Formula, Symmetry, Method, Result
Ca₂Ni₃CuGa₄, "P-4m2, #115", DFT-r2SCAN, imaginary part of the interband dielectric function at 0.5 eV 103; imaginary part of the interband dielectric function at 0.75 eV 63; imaginary part of the interband dielectric function at 1 eV 35; imaginary part of the interband dielectric function at 1.25 eV 22; imaginary part of the interband dielectric function at 1.5 eV 16; imaginary part of the interband dielectric function at 2 eV 14
HfRhPdSn, "F-43m, #216", DFT-r2SCAN, imaginary part of the interband dielectric function at 3 eV 11; imaginary part of the interband dielectric function at 5 eV 15